RPBE//rev-vdW-DF2 predicts that (CH3)2NNH2 on the (0001) surface of ruthenium precovered with 9.8 NH species per nm² (1.02 nm² cell) (remark: the same calculation in rev-vdW-DF2 missed its lab check on clean surfaces; it binds differently on the clean surface) has an adsorption energy difference from the bare surface (positive if weaker) of 0.51 eV.